Formula; Symmetry; Case; Theory; Remark; Result; expt.
O3 Si1 Zn1; R3c; -; LDA; -; theoretical smallest direct gap 3.793 eV; -
Ag2 Ge1 Te4 Zn1; I-4; shear strain of +3.6% between the [100] and [001] directions; HSE; -; theoretical band gap 0.82 eV; -
MgTl2SiTe4; I-42m; -; r²SCAN; -; energy of formation -0.49 eV/atom; -
Br1 Cl2 I1 N2; P-1; -; r2SCAN+D3(BJ); -; volume 29.6 Å³/atom; -
barium titanium telluride (Ba3Ti2Te6); I4/mmm; -; PBEsol+SOC; -; theoretical band gap 0.00 eV; -
Ni-Au-In compound NiAu2In4; R-3m; -; GGA-PBEsol; -; energy of formation -0.18 eV/atom; -
CaY2O4; Cmcm; -; GGA-PBEsol; -; volume 13.8 Å³/atom; -
Sc-Pd-Ag-Zn compound ScPdAgZn; Imm2; -; GGA-PBEsol; -; density of states within about 0.4 eV of the Fermi level 0.541 states/eV per atom; -
rock-salt AlN; -; -; HSE; -; theoretical band gap 6.07 eV; AlN (wurtzite, P63mc): band gap = 6.0 eV (300 K)
Cd1 In2 O6 Si1; R-3; -; TM; -; volume 11.5 Å³/atom; -
KAuSe2O8; P-1; -; GGA-PBEsol; -; elastic Debye temperature 150.8 K; -
Ni2Bi; Fd-3m; -; r²SCAN; -; volume 15.4 Å³/atom; -
Li-Y-Pd-Pb compound LiYPdPb; F-43m; -; r²SCAN; -; theoretical band gap 0.33 eV; -
CsCu2BiCl6; R-3; -; r2SCAN+D4; without LO-TO splitting; top optical phonon 273 cm-1; -
rubidium barium thallium iodide (RbBa2TlI6); R3; -; optB86b-vdW; -; theoretical band gap 3.85 eV; -
As1 Bi1 P1 Sb1 Sc4; P2/m; -; LDA; doubtful: it includes the strain energy of another functional's geometry; energy of formation -1.08 eV/atom; -